Calculated properties

Nb2Pd (space group Fmmm) by TM -> DOS within ~0.2 eV of E_F 0.719 states/eV per atom, mean magnitude of the group velocity on the Fermi surface 4.840 10⁵ m/s
ordered Mg0.5Cd0.5Se (space group P-3m1) by HSE06 -> calculated smallest direct gap 1.661 eV
Y2FeMoCSi2 (space group Cm) by r2SCAN+rVV10 -> volume 16.4 Å³ per atom
TaW7 (space group Cmmm) by HSE06 -> bulk modulus B 317 GPa